Simulation summary

Task: estimate the TASK on r2SCAN+rVV10 geometries result for 2H-WS2 (P63/mmc) with a substitutional Ta_W density of 3.7×10²⁰ cm⁻³ (2% of the W sublattice) (layered bulk, periodic dopants (q = 0), undoped r2SCAN+rVV10 cell, w/o SOC) (remark: the same calculation in HSE06 missed its lab check).
Answer: m*_h,opt 0.695 m₀ and ħω_p 0.854 eV

Q: What does DFT (r2SCAN) give for 3C-SiC (F-43m) with Ga on 3.7% of the Si sites (1.8×10²¹ cm⁻³) (periodic array of neutral dopants, at the undoped r2SCAN lattice, no spin-orbit coupling) (remark: the same calculation in HSE06 missed its lab check)?
A: The m*_h,opt is 0.775 m₀ and the ħω_p is 1.78 eV.

Task: estimate the HSE06 on r2SCAN+rVV10 geometries result for 2H-MoS2 (P63/mmc) with a substitutional Ta_Mo density of 7.7×10²⁰ cm⁻³ (4.17% of the Mo sublattice) (layered bulk, periodic dopants (q = 0), undoped r2SCAN+rVV10 cell, w/o SOC) (remark: this method missed its lab check).
Answer: m*_h,opt 0.808 m₀ and ħω_p 1.15 eV

Task: estimate the DFT (r2SCAN) result for 3C-SiC:Al (F-43m, 1.56% of Si sites, [Al] = 7.6×10²⁰ cm⁻³) (without spin-orbit coupling, periodic arrangement of neutral dopant atoms, undoped bulk r2SCAN cell dimensions) (remark: the same calculation in HSE06 missed its lab check).
Answer: m*_h,opt 0.759 m₀ and ħω_p 1.17 eV

Q: What does HSE06 on r2SCAN+rVV10 geometries give for Ta-doped 2H-MoS2 (P63/mmc, 12.5% of Mo sites substituted, 2.3×10²¹ cm⁻³) (layered bulk, periodic dopants (q = 0), undoped r2SCAN+rVV10 cell, w/o SOC) (remark: this method missed its lab check; the band is ill-defined at some k-points)?
A: The m*_h,opt is 0.826 m₀ and the ħω_p is 1.96 eV.

Task: estimate the LAK on r2SCAN+rVV10 geometries result for 2H-WSe2 (P63/mmc) with P on 1.56% of the Se sites (5.0×10²⁰ cm⁻³) (bulk layered crystal, periodic array of neutral dopants, at the undoped r2SCAN+rVV10 lattice, no spin-orbit coupling) (remark: the same calculation in HSE06 missed its lab check; the sampled k-points may miss some valleys).
Answer: m*_h,opt 0.900 m₀ and ħω_p 0.879 eV

Q: What does LAK on r2SCAN geometries give for Al-substituted 4H-SiC (P63mc, 6.25% of Si atoms replaced, dopant density 3.0×10²¹ cm⁻³) (dopants: neutral and periodic, site: hexagonal, neighbors: 4 C, lattice: undoped r2SCAN, site symmetry: 3m, SOC: off) (remark: the same calculation in HSE06 missed its lab check; another form is close in energy, and other methods may prefer it; the mass is rough, as the band is strongly mixed)?
A: The m*_h,opt is 1.39 m₀ and the ħω_p is 1.73 eV.

Q: What does r2SCAN on r2SCAN+rVV10 geometries give for hexagonal 2H-WSe2 (P63/mmc) with W sites 3.12% occupied by V (5.0×10²⁰ dopants/cm³) (layered bulk, periodic dopants (q = 0), undoped r2SCAN+rVV10 cell, w/o SOC) (remark: the same calculation in HSE06 missed its lab check; the sampled k-points may miss some valleys)?
A: The m*_h,opt is 0.940 m₀ and the ħω_p is 0.860 eV.